When a neutral Cl atom interacting with a neutral Co atom in vacuum (lowest electronic state found, relative to the separate atoms) is calculated with scalar-relativistic Hartree-Fock (remark: not checked against measurements), the energy relative to the separated atoms at R = 0.5 Å is 885.1 eV, the energy relative to the separated atoms at R = 0.6 Å is 510.3 eV, the energy relative to the separated atoms at R = 0.7 Å is 283.9 eV, the energy relative to the separated atoms at R = 0.8 Å is 162.1 eV, the energy relative to the separated atoms at R = 0.9 Å is 98.63 eV and the energy relative to the separated atoms at R = 1 Å is 64.22 eV.
When CH3C(O)OOH + GeHF(SiH3)2 → CH3COOH + GeF(OH)(SiH3)2 (in water) (undissociated molecules at 1 mol/L in pure water, no explicit solvent) is calculated with r2SCAN-D4/SMD//B3LYP-D4 (remark: checked against only a few measurements), the ΔG of reaction (25 °C) is -363.9 kJ mol⁻¹.
When dissociative electron attachment to gas-phase InClBr2 yielding Cl⁻ and InBr2 is calculated with CCSD(T)//ωB97X-D3(BJ) (remark: not checked against measurements), the 0 K thermochemical threshold energy is 0.12 eV.
When oxygen-deficient antipolar Pbca HfO2 with cation fractions of 3.12% Al and 3.12% Gd compensated by vacancies at 1.56% of the oxygen positions (stress-free, one quasi-random Hf30AlGdO63 cell) is calculated with DFT (LDA) (remark: not checked against measurements; 4f levels left out), the theoretical band gap (counting any defect levels) is 4.04 eV.
We ran r2SCAN+rVV10 on initially bare amorphous HfO2, after adsorbing 15.1 HCl per nm² (1.20 nm² cell) (remark: a rebuilt layer, which a real surface needn't reach; from a provisional projection; one patch of a glass that a learned potential made) and found that its mean O–Hf back-bond ICOHP on the unmodified surface (bonds that stay intact, surface O later lifted and bonded to 1 added H) is -3.33 eV and its mean ICOHP of unbroken O–Hf backbonds after surface modification (lifted surface O bound to 1 added H) is -5.10 eV.
We ran r2SCAN+rVV10 on the reaction Si-O + H2O → Si-OH + H-O of one molecule with one Si-O bond in amorphous Zn2SiO4 (at one 1.66 Å bond picked as typical, with the attacked Si bonded to 4 O, and the leaving O to 2 Si and 1 Zn at angles of 120° and 121° to the bond) (remark: this method missed its lab check on reaction energies; a learned potential made the glass; other bonds change too; the search is unsure in glasses with a metal; includes a lasting rearrangement of the glass) and found that its Gibbs energy of reaction ΔrG (25 °C, all partial pressures 1 bar) is 1.10 eV, its Gibbs energy of reaction ΔrG (400 °C, all partial pressures 1 bar) is 1.78 eV and its Gibbs energy of reaction ΔrG (900 °C, all partial pressures 1 bar) is 2.66 eV.
We ran PBEsol ΔSCF on r2SCAN+rVV10 geometries on a surface Si atom (bonded to 3 Si, and to Cl of the adsorbate; 0.3 Å below the adsorbate-free surface's top heavy atom) beside reacted BCl3 (split into BCl2 (on Si) and Cl (on Si)) on p(2×2) asymmetric-dimer reconstruction of clean Si(100) (coverage 0.85 per nm²) (remark: its lab check passed, but had no case like this; other products may be lower) and found that its silicon 2p3/2 ionisation energy referred to the adsorbate-free surface's vacuum level after calibration against a single measured line is 105.12 eV and its Si 2p3/2 BE shift from the substrate signal is 0.78 eV.
When the reaction MoO2Br* + H2 → MoHO2* + HBr on a-SiO2 (4.1 OH/nm²) bearing O-MoO2Br* from O-H* + MoO2Br2 → O-MoO2Br* + HBr (1.45 nm² cell) is calculated with HSE06-D3(BJ)//r2SCAN+rVV10 (remark: not checked against measurements; one patch of a glass that a learned potential made; the reference surface relaxed to a lower form; the slab has a lower form), the final-state energy with products adsorbed, relative to reactants at infinite separation is 1.01 eV, the overall energy change of reaction from isolated reactants to isolated products is 1.31 eV and the energy of desorption of the volatile product is 0.30 eV.
We ran r2SCAN+rVV10//rev-vdW-DF2 on V3B4 [Immm] (remark: not checked against measurements) and found that its enthalpy of formation at 298 K (harmonic approximation) is -0.891 eV per atom.
We ran r2SCAN+rVV10//rev-vdW-DF2 on adsorbed Rh(CH2CCH2)(CO)2 on the Si-terminated (011) surface of MnP-type RhSi (axis convention b < a < c) (remark: the same calculation in rev-vdW-DF2 missed its lab check) and found that its ΔEf [Rh(s), CH4(g), H2O(g), H2(g) reference] is 5.65 eV.
When the oxygen vacancy after Cl addition in the near-interface region of Al2O3 (amorphous) on In2O3(001) (bixbyite) (0.0 Å into the bixbyite In2O3 from interface 1) is calculated with hybrid DFT (HSE06) (remark: one site in one model; includes a wider rearrangement of the stack; not checked against measurements), the passivation energy (negative if exothermic) referenced to molecular Cl2, for EF at mid-gap in bixbyite In2O3 is -2.38 eV and the passivation reaction energy (negative if exothermic) from HCl, releasing 1/2 H2 (Fermi level at mid-gap of bixbyite In2O3) is -1.40 eV.
We ran r2SCAN with HSE06 band edges on As(i) in cubic yttrium oxide [Ia-3] (remark: a lower state may be missing; an unsure finite-size correction; the host's gap may be too narrow) and found that its charge-state transition level (+5/+3) referenced to the VBM is 0.77 eV, its charge-state transition level (+5/+3) under the CBM is 4.88 eV, its charge-state transition level (+3/+1) referenced to the VBM is 2.79 eV and its charge-state transition level (+3/+1) under the CBM is 2.86 eV.
When gaseous YCl (name: yttrium monochloride) is calculated with CCSD(T)//ωB97X-D3(BJ) (remark: not checked against measurements), the ionization energy without geometry relaxation is 6.70 eV, the IP_ad is 6.67 eV, the vertical first electron affinity is 0.44 eV, the adiabatic electron affinity is 0.56 eV and the VDE (anion) is 0.65 eV.
When aqueous acid attack by H3O⁺ on cluster-modeled Ga2O3 (GaF2(H2O)-OGa(OH)2(H2O)) with hydrolytic Ga-O bond rupture (3 further explicit waters, etchant at 1 mol/L, hydrolysis) is calculated with ωB97M-V/C-PCM//B3LYP-D4 (remark: this method missed its lab check; the change with temperature is unreliable; the metal has fewer neighbors than in many solids, so may react far more easily than its film; the metal may hold too few waters; ωB97M-V's barriers on metals are below measured ones; forms with a further bridge, which can be much lower, were left out), the log10 of the per-bond transition state theory rate in s⁻¹ at 80 °C in 1 M etchant is 5.8 and the log10 of the per-bond transition state theory rate in s⁻¹ at 160 °C in 1 M etchant is 6.9.
When the adsorbed product of the step MoO2Cl2 → MoO2Cl* + Cl* on bare wurtzite ZnO(10-10) surface (coverage 0.75 per nm²) is calculated with r2SCAN on r2SCAN+rVV10 geometries (remark: the product may have lower forms), the ΔE_vac (adsorbate-covered minus adsorbate-free surface) is 0.49 eV.
When single Li atom on unsupported 1H-phase WS2 monolayer with a pore left by removing one W and its full shell of six S is calculated with RPBE on r2SCAN+rVV10 geometries (remark: the same calculation in r2SCAN+rVV10 missed its lab check; the empty opening is metastable), the maximum binding energy over all sites, relative to the free atom (positive = bound) is 3.34 eV, the ETS − E_free atom for penetration through the sheet is -3.32 eV, the relative energy of the deepest site (zero: adatom on pristine sheet) is -2.39 eV and the energy at the through-sheet saddle point with respect to an adatom on the defect-free sheet is -2.37 eV.
When a neutral He atom interacting with a neutral Mo atom in vacuum (lowest electronic state found) is calculated with scalar-relativistic r2SCAN, the ε_HOMO(R = 2.2 Å) is -4.20 eV, the ε_HOMO(R = 2.4 Å) is -4.40 eV, the ε_HOMO(R = 2.6 Å) is -4.54 eV, the ε_HOMO(R = 2.8 Å) is -4.64 eV and the ε_HOMO(R = 3 Å) is -4.71 eV.
When self-trapped holes (a peroxide at charge +2) in amorphous In-Ga-Zn oxide (In:Ga:Zn = 4:1:1) (on atoms within a few Å of an O site at the top of the valence band, originally bonded to In at 2.05 Å, In at 2.11 Å, In at 2.15 Å, Fermi level at the conduction band minimum, against the perfect film) is calculated with HISS (remark: a learned potential made the glass; not checked against measurements, and a related check on crystals missed; one site in one model), the energy required to form the defect in charge state +2 is 3.62 eV.
When the gas-phase dissociative ionization e⁻ + WF5(OiPr) → WF4(OiPr) + F⁺ + 2 e⁻ is calculated with r2SCAN-D4//ωB97X-D3(BJ) (remark: not checked against measurements), the 0 K thermochemical threshold energy is 22.85 eV.
We ran DFT (r2SCAN) on the H interstitial at the interface of coherently strained Si0.75Ge0.25 on Si(001) (6.8 Å into the Si from interface 1, bonded to 2 Si at charge +1, bonded to 1 Si at charge -1, Fermi level at the VBM of Si0.75Ge0.25, against H2 molecules) (remark: one site in one model; not checked against measurements) and found that its formation energy of the +1 charge state is 1.32 eV, its formation energy of the 0 charge state is 1.68 eV and its formation energy of the -1 charge state is 1.93 eV.
When a V(O)-N(O) pair in beta-gallium oxide [C2/m] (charge +2, spin 1/2, on the O site with 4 Ga at a mean 2.01 Å and the O site with 3 Ga at a mean 1.87 Å, about C1 symmetry, nucleus: Ga with 4 O at 1.85 to 2.08 Å and 1 N at 1.93 Å, 1.93 Å from the atom with the most spin) is calculated with hybrid DFT (HSE06) (remark: the isotropic part lacks core polarization), the smallest-magnitude principal value of the ⁶⁹Ga hyperfine tensor is -119 MHz, the gallium-69 hyperfine parameter along the principal axis of second-strongest coupling is -128 MHz and the largest-magnitude principal value of the ⁶⁹Ga hyperfine tensor is -132 MHz.
We ran transition-state theory on HSE06-D3(BJ)//r2SCAN+rVV10 on the reaction BuSH → SBu* + H* (by S-H scission, opening one of the surface's Si-N bonds; BuSH = butanethiol) on β-Si3N4(0001) with Si-H and NH surface densities of 6.0 and 6.0 nm⁻² (1.50 nm² cell, gas at 10 Pa) (remark: r2SCAN+rVV10 missed its lab check on sticking probabilities; a lower path may exist; with estimated vibrations) and found that its decadic logarithm of the rate coefficient in s⁻¹ for reaction out of the adsorbed state at 250 °C is -6.7.
We ran r2SCAN-D4//ωB97X-D3(BJ) on the gas-phase ion-pair formation e⁻ + SnCl3(OMe) → SnCl2(OMe)⁺ + Cl⁻ + e⁻ (remark: not checked against measurements) and found that its 0 K thermochemical threshold energy is 8.32 eV.
We ran r2SCAN+rVV10 with HSE06 band edges on C(i) in cristobalite-like germanium diselenide [I-42d] (remark: a lower state may be missing) and found that its charge-state transition level (0/-1) referenced to the VBM is 1.85 eV and its charge-state transition level (0/-1) under the CBM is 0.52 eV.